SiC(110) (F-43m) with a Na(110) (Im-3m) overlayer was studied in r²SCAN+rVV10 (remark: this method failed a lab check: work of separation), where its work of interfacial separation equals 1.22 J/m^2. KMgF3(100) (Pm-3m) with a FePt(001) (P4/mmm) overlayer was studied in r²SCAN+rVV10 (remark: this method failed a lab check: work of separation), where its work of interfacial separation equals 1.05 J/m^2. ZrTe5(010) (Cmcm) with an Al(110) (Fm-3m) overlayer was studied in r²SCAN+rVV10, where its work of interfacial separation equals 0.478 J/m^2, its minimum interfacial distance equals 2.86 Å and its contact potential across the interface equals -0.425 eV. Within r²SCAN+rVV10, WSe2(0001) (P6_3/mmc) with an In6WO12(0001) (R-3) overlayer is found to have a work of interfacial separation of 0.390 J/m^2, a minimum interfacial distance of 3.06 Å and an interfacial dipole energy of 0.381 eV.